Crystal	Theory	Energy relative to the I-43d phase [meV per atom]
β-Si3N4	revPBE	-97.06